Simulation summary

## Sc3Au2Cu in P4/mmm, (101) surface, 9.4 Å film
hybrid DFT (HSE06) results
work function: 3.62 eV

## MoPd6Al in P4/mmm, Pb substituting for Mo, 1 in 4
hybrid DFT (HSE06) results
density of states within about 0.4 eV of the Fermi level: 0.278 states/eV per atom
spin polarisation near the Fermi level: 24.79 %
net spin moment of the cell: 4.29 μB
largest spin moment on one atom: 1.814 μB